Calculated properties

r²SCAN run on Li2SrOBr2 (space group Cmc21) finished: crystal density = 3.34 g cm⁻³, energy relative to competing phases = 99 meV/atom, crystal binding energy relative to isolated atoms = 3.86 eV per atom
rev-vdW-DF2 run on Lu2NCl2 (space group P-3m1, No. 164) finished: crystal density = 7.60 g cm⁻³, total density of states (TDOS) at E_F = 0.231 per eV per atom